Simulation summary

Pb4TaNbO9 in P3c1
functional: DFT-PBEsol
direction-averaged hole mass m_h (harmonic mean): 0.671 m₀

BaSrZrTaO6 in P4/nmm, +0.75% shear strain between [001] and [110]
functional: r2SCAN+SOC
density of states within about 0.4 eV of the Fermi energy: 0.198 states/eV per atom

SrMg2Ir4Si4 in I-42m, at 2.5 GPa
functional: DFT (r2SCAN)
density of states within about 0.4 eV of the Fermi energy: 0.365 states/eV per atom

HfZrTa2NbC5 in Imm2, -3% biaxial strain in the (001) plane
functional: DFT-PBEsol
V/N: 11 Å^3/atom